Calculated properties

natrite (disodium carbonate), (100)-plane biaxial strain: +2.4% by r²SCAN => effective mass of electrons 0.61 m_0
Pb3MgO4 (space group I4mm), (001)-plane biaxial strain: +1.5% by LDA => effective mass of electrons 0.39 m_0
InAlHgO2Se2 (space group C2) by PBE => effective mass of electrons 0.24 m_0
ordered In0.5Al0.5N (space group P-4m2) by PW91 => effective mass of electrons 0.16 m_0
HfGe2SiO8 (space group C2/m) by r²SCAN => effective mass of electrons 0.37 m_0
ZnSnMg2O4 (space group I4mm), 6 GPa by AM05 => effective mass of electrons 0.32 m_0
ZrMnO3 (space group R-3), at the lattice parameters of MnTiO3 by rev-vdW-DF2+U => effective mass of electrons 1.90 m_0
ordered SrHf0.5Ti0.5O3 (space group P4/mmm), 15 GPa by PBEsol => effective mass of electrons 0.57 m_0